First-principles data

crystal & system & theory & remark & result \\
\hline
gas-phase dissociation MoCp2F2⁺ → MoCpF2⁺ + Cp & - & ωB97M-V//ωB97X-D3(BJ) & not checked against measurements; a ground state's spin is unsure & energy of dissociation at 0 K 3.20 eV \\
V_N defect in the interface region of Si$_3$N$_4$ on Si(001) & depth in Si = 0.1 Å, relative to interface 1 & DFT-r2SCAN & one site in one model; shallow levels aren't counted & preferred charge state for a Fermi level at the Si valence-band edge 1 e; stable charge state with the Fermi level at the conduction band minimum of Si -1 e \\